DFT results

| Compound | Theory | Remark | Fraction of the nitride etch rate due to the additive | log10 etch rate (nitride, nm/min) | log₁₀(selectivity for nitride) |
|---|---|---|---|---|---|
| HF with trifluoroacetic acid, 255 °C, 7000 Pa | B3LYP-D3(BJ) saddle energies with OrbMol vibrations in Eyring rates | the pressure is the additive's, beside 1,000 Pa of HF | 0.96 | -1.48 | 4.11 |